Computed values

crystal & system & method & remark & upper bound of the ALD temperature window, 50–400 °C scan [°C] \\
\hline
rhodium thermal ALD on Rh(211), metal precursor [RhCl(PF3)2]2, co-reactant H2 & doses: 10 Pa for 2 s then 100 Pa for 10 s, with 5 s purges & a mean-field microkinetic model on optB88-vdW//rev-vdW-DF2 (worse than guessing on published processes) & this model missed its lab check; every site acts as a step edge in the model & 350 \\
thermal ALD of Ir on Ir(211) from Ir(MeCp)(cod), then N2H4 & doses: 10 Pa for 2 s then 100 Pa for 10 s, with 5 s purges, cod: 1,5-cyclooctadiene & a mean-field microkinetic model on rev-vdW-DF2 (worse than guessing on published processes) & this model missed its lab check; every site acts as a step edge in the model; the precursor already loosens a ligand as it lands; the model has no sink for the precursor's carbon, so any that stays limits growth; no sign that the precursor is stable; rests on which adsorbates are assumed to crowd each other; the precursor may go on decomposing, so the real window may end far lower; the film may be impure & 400 \\
thermal ALD of Ru on Ru(0001) from Ru(EtCp)(dmpd), then O2, then NH3 & doses: 10 Pa for 2 s then 100 Pa for 10 s then 100 Pa for 10 s, with 5 s purges, dmpd: 2,4-dimethylpentadienyl & a mean-field microkinetic model on rev-vdW-DF2 (worse than guessing on published processes) & this model missed its lab check; the model has no sink for the precursor's carbon, so any that stays limits growth; no sign that the precursor is stable; rests on which adsorbates are assumed to crowd each other; the precursor may go on decomposing, so the real window may end far lower; the film may be impure; the window has gaps & 400 \\